{"compound": "GaAl3P4", "space_group": "P-43m", "system": "tin replacing phosphorus (Sn_P), ordered alloy", "method": "HSE06", "minimum Sn–Al interatomic distance in charge state -1 [Å]": 2.52, "Sn dopant offset from the lattice site at q = -1 [Å]": 0.04}